At the r2SCAN+rVV10 level, the gadolinium cobalt chloride Gd₆CoCl₁₀ in P-1, triclinic shows a largest spin magnetic moment in an atom-centered sphere of 7.02 μ_B.
At the r2SCAN+U+rVV10 level, MgFe2Cl8 in C2/m shows a largest spin magnetic moment in an atom-centered sphere of 3.85 μ_B.
At the r2SCAN+rVV10 level, the potassium gadolinium telluride KGdTe₂ in R-3m, rhombohedral shows a largest spin magnetic moment in an atom-centered sphere of 7.03 μ_B.
At the r²SCAN level, the cerium indium sulfide Ce₂InS₅ in Pbam, orthorhombic shows a largest spin magnetic moment in an atom-centered sphere of 0.57 μ_B, an average spin splitting within 1 eV below the valence band maximum of 0.007 eV, an average spin splitting in the lowest 1 eV of unoccupied states of 0.004 eV, a maximum spin polarisation of the current of 8 % and an energy change from the most favourable altermagnetic order to the most favourable competing order of 0.1 meV per magnetic atom.
At the r²SCAN level, intermetallic Y₅Co₂Pd in I4/mcm, tetragonal shows a largest spin magnetic moment in an atom-centered sphere of 1.22 μ_B and an energy change from the most favourable altermagnetic order to the most favourable competing order of -32 meV per magnetic atom.
According to r2SCAN+U, CuMn₂(AsO₄)₂ in P-1, triclinic has a largest spin magnetic moment in an atom-centered sphere of 4.15 μ_B.
At the r2SCAN+rVV10 level, the potassium yttrium neptunium sulfide K₃Y₂NpS₆ in C2/m, monoclinic shows a largest spin magnetic moment in an atom-centered sphere of 3.64 μ_B.
At the r²SCAN level, FeGa2Se4 in P-42m shows a largest spin magnetic moment in an atom-centered sphere of 3.31 μ_B.
At the r²SCAN level, intermetallic Ce₂Ni₂Zn in Immm, orthorhombic shows a largest spin magnetic moment in an atom-centered sphere of 0.63 μ_B.
According to r²SCAN, intermetallic MnFe₂ in Immm, orthorhombic has a largest spin magnetic moment in an atom-centered sphere of 3.40 μ_B.
According to r²SCAN, intermetallic MgCo₃Ga₂ in P4/mmm, tetragonal has a largest spin magnetic moment in an atom-centered sphere of 1.10 μ_B.
At the r²SCAN level, the strontium gallium ruthenium oxide Sr₆Ga₂RuO₁₂ in C2/m, monoclinic shows a largest spin magnetic moment in an atom-centered sphere of 1.05 μ_B.